r²SCAN gives the (110) facet of Sr2CoAlO6 (No. 225) an E_surf of 1.10 J m⁻².
r²SCAN gives the (001) facet of HfHgAl (No. 10) an E_surf of 0.38 J m⁻².
r²SCAN gives the (12-30) facet of La3WO6Cl3 (No. 176) an E_surf of 0.60 J m⁻².
r2SCAN+rVV10 gives the (21-31) facet of GeTe3 (No. 164) an E_surf of 0.33 J m⁻².
r2SCAN+rVV10 gives the (100) surface of CsPaO3 (Pm-3m) (remark: may be polar) an E_surf of 1.38 J m⁻².
r²SCAN gives the (100) surface of NbMoO4 (P21) an E_surf of 1.30 J m⁻².
r2SCAN+rVV10 gives the (001) facet of In4SnBi4 (No. 87) an E_surf of 0.37 J m⁻².
r²SCAN gives the (211) facet of Ni3Sn (No. 59) (ISPIN = 1) an E_surf of 1.75 J m⁻².
r2SCAN+D4 predicts that the (20-21) surface of 1T-MoS2 (P-3m1) (remark: perhaps lowered by a distortion) has an E_surf of 0.32 J m⁻².
r²SCAN predicts that the (100) facet of Na2CrGe8Te11 (No. 1) has an E_surf of 0.21 J m⁻².
r²SCAN gives the (10-10) surface of FeCoP (P-62m) an E_surf of 2.19 J m⁻².
r²SCAN predicts that the (031) facet of Ca3Au (No. 62) has an E_surf of 0.53 J m⁻².
r²SCAN predicts that the (001) facet of Be2Sn3Se3S3Cl4 (No. 2) has an E_surf of 0.02 J m⁻².
r2SCAN+rVV10 gives the (101) facet of germanium dibromide (GeBr2) (No. 62) an E_surf of 0.10 J m⁻².
r2SCAN+rVV10 predicts that the (110) facet of HgBeTe2 (No. 122) has an E_surf of 0.35 J m⁻².
r2SCAN+rVV10 predicts that the (0001) surface of Pt3Rh6Se16 (P3m1) has an E_surf of 0.28 J m⁻².